According to PET-OMAD-S+D3(BJ) (machine-learned potential), ordered In0.6Ga0.4P0.4Sb0.6 in R3m has a bulk modulus B0 of 55 GPa. At the PBEsol level, the (10-10) surface of U2Ni3Al in P63/mmc (4.5 Å film) shows a net spin moment of 0.69 Bohr magnetons per atom. According to r2SCAN, the (11-20) surface plane of YScPd2Ga2 in P-3m1 (6.6 Å film) has a surface energy per unit area of 1.62 J m⁻². According to SevenNet-0 (machine-learned potential), the (100) surface plane of BaAgBi in P4/nmm (12.4 Å film) has a surface energy per unit area of 0.33 J m⁻². According to CAM-B3LYP, CsFeGaF6 in P312 (remark: doubtful) has a calculated largest gap near EF of 6.830 eV. According to LDA, the (11-20) surface plane of SrMg2F6 in P-31m (10.5 Å film) has a calculated smallest valence-to-conduction band gap at the same k-point of 5.849 eV. According to r2SCAN+D3(BJ)-ATM, ZrSb in Cmcm has an electronic density of states near the Fermi level (within about 0.4 eV) of 0.571 states/eV per atom. When undoped ZnS (2H, P63mc) is measured, the band gap is 3.91 eV (2 K, gap at Gamma). According to revM11, Ta substituting for Zn in wurtzite ZnS in P63mc (1 in 18) (remark: doubtful) has a calculated largest gap near EF of 4.556 eV and a calculated occupied-unoccupied gap of 4.556 eV.